{"formula": "FeTaN₂", "sg": "P6̄m2", "case": "(112̄0) surface, 4.4 Å film", "xc": "DFT (PBE)", "calculated band gap Eg [eV]": 0.00}
{"formula": "Ru₂Rh", "sg": "Cmcm", "case": "(001) surface, 10.7 Å film", "xc": "DFT (PBEsol)", "calculated band gap Eg [eV]": 0.00}
{"formula": "Cs₂TiPCl", "sg": "P6̄m2", "case": "(112̄0) surface, 4.3 Å film", "xc": "hybrid DFT (HSE06)", "calculated band gap Eg [eV]": 1.71}
{"formula": "zirconium monosulfide", "case": "(101̄0) surface slab, about 12 Å thick", "xc": "DFT (r2SCAN)", "calculated band gap Eg [eV]": 0.00}